amorphous In-Ga-Zn-O (In:Ga:Zn = 2:2:1), In atom (with a share of the trapped electrons; neighbours O at 2.14, 2.17 and 2.20 Å; nearest metal Ga at 2.71 Å; 5.78 Å from the defect) at interstitial H (charge -1; as a hydroxyl; nearest metals Zn at 2.5 Å, In at 2.7 Å, Zn at 2.7 Å, In at 3.0 Å and Ga at 3.1 Å) by DFT-r2SCAN (remark: a learned potential made the glass; metals trap two of the electrons, and in HSE06 such forms are almost never as stable as charge +1) → increase in s-electron count within the atomic sphere relative to the same atom without the defect 0.16
amorphous In-Ga-Zn-O (In:Ga:Zn = 4:2:3), In atom (with a share of the trapped electrons; neighbours O at 2.18, 2.23, 2.23, 2.24 and 2.41 Å; nearest metal Zn at 2.85 Å; 4.45 Å from the defect) at interstitial H (charge -1; as a hydroxyl; nearest metals Zn at 2.6 Å, In at 2.6 Å, In at 2.7 Å, Ga at 2.8 Å and Ga at 3.1 Å) by DFT-r2SCAN (remark: a learned potential made the glass; it may ionize in a larger cell; metals trap two of the electrons, and in HSE06 such forms are almost never as stable as charge +1) → increase in s-electron count within the atomic sphere relative to the same atom without the defect 0.07
InGaZnO4 in a low-density amorphous state at 5.53 g/cm³, Ga atom (with a share of the trapped electrons; neighbours O at 1.87, 1.87 and 1.93 Å; nearest metal In at 2.59 Å; 1.82 Å from the defect) at an O vacancy (charge 0; the missing O was bonded to 3 In and 1 Ga; nearest metals In at 1.5 Å, Ga at 1.8 Å, In at 2.6 Å, In at 2.7 Å and Ga at 3.2 Å) by DFT-r2SCAN (remark: a learned potential made the glass; includes a lasting rearrangement of the glass) → increase in s-electron count within the atomic sphere relative to the same atom without the defect 0.10
amorphous In-Ga-Zn-O (In:Ga:Zn = 4:1:1), In atom (with a share of the trapped electrons; neighbours O at 2.09, 2.18, 2.23 and 2.49 Å; nearest metal Zn at 3.06 Å; 1.69 Å from the defect) at an O vacancy (charge 0; the missing O was bonded to 3 In and 1 Zn; nearest metals In at 1.7 Å, In at 2.1 Å, Zn at 2.3 Å, In at 2.4 Å and Zn at 3.3 Å) by DFT-r2SCAN (remark: a learned potential made the glass; it may ionize in a larger cell) → increase in s-electron count within the atomic sphere relative to the same atom without the defect 0.14
amorphous In-Ga-Zn-O (In:Ga:Zn = 2:1:2), In atom (with a share of the trapped electrons; neighbours O at 2.10, 2.14, 2.16 and 2.47 Å; nearest metal Ga at 2.65 Å; 2.58 Å from the defect) at interstitial H (charge -1; as a hydroxyl; nearest metals Zn at 2.3 Å, In at 2.5 Å, Zn at 2.5 Å, In at 2.6 Å and Ga at 2.7 Å) by DFT-r2SCAN (remark: a learned potential made the glass; it may ionize in a larger cell; metals trap two of the electrons, and in HSE06 such forms are almost never as stable as charge +1; includes a lasting rearrangement of the glass) → increase in s-electron count within the atomic sphere relative to the same atom without the defect 0.15
amorphous In-Ga-Zn-O (In:Ga:Zn = 2:1:3), In atom (with a share of the trapped electrons; neighbours O at 2.13, 2.14 and 2.25 Å; nearest metal In at 2.82 Å; 4.56 Å from the defect) at interstitial H (charge -1; as a hydroxyl; nearest metals Zn at 2.4 Å, Ga at 2.5 Å, In at 2.7 Å, In at 2.7 Å and In at 2.7 Å) by DFT-r2SCAN (remark: a learned potential made the glass; metals trap two of the electrons, and in HSE06 such forms are almost never as stable as charge +1; includes a lasting rearrangement of the glass) → increase in s-electron count within the atomic sphere relative to the same atom without the defect 0.13
amorphous In-Ga-Zn-O (In:Ga:Zn = 5:1:6), In atom (with a share of the trapped electrons; neighbours O at 2.16, 2.19 and 2.21 Å; nearest metal Zn at 2.64 Å; 3.49 Å from the defect) at interstitial H (charge -1; as a hydroxyl; nearest metals Zn at 2.4 Å, Zn at 2.5 Å, Zn at 2.5 Å, Ga at 2.7 Å and In at 2.8 Å) by DFT-r2SCAN (remark: a learned potential made the glass; it may ionize in a larger cell; metals trap two of the electrons, and in HSE06 such forms are almost never as stable as charge +1; includes a lasting rearrangement of the glass) → increase in s-electron count within the atomic sphere relative to the same atom without the defect 0.25
amorphous gallium-zinc oxide (1:1 Ga:Zn), Ga atom (with a share of the trapped electrons; neighbours O at 1.83, 1.90 and 1.95 Å; nearest metal Ga at 2.38 Å; 2.29 Å from the defect) at an O vacancy holding one H (charge -1; as H on metal; the missing O was bonded to 3 Ga; nearest metals Ga at 1.8 Å, Ga at 1.9 Å, Ga at 2.3 Å, Zn at 3.1 Å and Zn at 3.2 Å) by DFT-r2SCAN (remark: a learned potential made the glass; metals trap two of the electrons, and in HSE06 such forms are almost never as stable as charge +1) → increase in s-electron count within the atomic sphere relative to the same atom without the defect 0.08
amorphous In-Ga-Zn-O (In:Ga:Zn = 1:2:1), In atom (with a share of the trapped electrons; neighbours O at 2.14, 2.20, 2.25, 2.26 and 2.27 Å; nearest metal Ga at 2.81 Å; 2.0 Å from the defect) at an O vacancy holding one H (charge -1; as H on metal; the missing O was bonded to 1 In, 2 Ga and 1 Zn; nearest metals Ga at 1.8 Å, In at 2.0 Å, In at 2.2 Å, Zn at 2.5 Å and In at 3.2 Å) by DFT-r2SCAN (remark: a learned potential made the glass; the structure isn't a minimum in HSE06; metals trap two of the electrons, and in HSE06 such forms are almost never as stable as charge +1) → increase in s-electron count within the atomic sphere relative to the same atom without the defect 0.05
amorphous In-Ga-Zn-O (In:Ga:Zn = 1:3:6), Zn atom (with a share of the trapped electrons; neighbours O at 1.96, 1.98 and 2.03 Å; nearest metal Ga at 2.52 Å; 1.53 Å from the defect) at an O vacancy (charge 0; the missing O was bonded to 1 Ga and 3 Zn; nearest metals Zn at 1.5 Å, Ga at 1.5 Å, Zn at 2.0 Å, Zn at 2.3 Å and Zn at 3.4 Å) by DFT-r2SCAN (remark: a learned potential made the glass) → increase in s-electron count within the atomic sphere relative to the same atom without the defect 0.05
amorphous Ga2O3, Ga atom (with a share of the trapped electrons; neighbours O at 1.90, 1.93, 2.08 and 2.19 Å; nearest metal Ga at 2.42 Å; 1.79 Å from the defect) at an O vacancy (charge 0; the missing O was bonded to 3 Ga; nearest metals Ga at 1.3 Å, Ga at 1.8 Å, Ga at 1.9 Å, Ga at 3.2 Å and Ga at 3.4 Å) by DFT-r2SCAN (remark: a learned potential made the glass; includes a lasting rearrangement of the glass) → increase in s-electron count within the atomic sphere relative to the same atom without the defect 0.09
amorphous In-Ga-Zn oxide (In:Ga:Zn = 2:1:1), In atom (with a share of the trapped electrons; neighbours O at 2.12, 2.15, 2.18 and 2.29 Å; nearest metal Ga at 2.66 Å; 1.68 Å from the defect) at an O vacancy holding one H (charge -1; as H on metal; the missing O was bonded to 3 In and 1 Zn; nearest metals Ga at 1.6 Å, In at 1.7 Å, In at 2.4 Å, Zn at 3.0 Å and In at 3.6 Å) by DFT-r2SCAN (remark: a learned potential made the glass; metals trap two of the electrons, and in HSE06 such forms are almost never as stable as charge +1) → increase in s-electron count within the atomic sphere relative to the same atom without the defect 0.10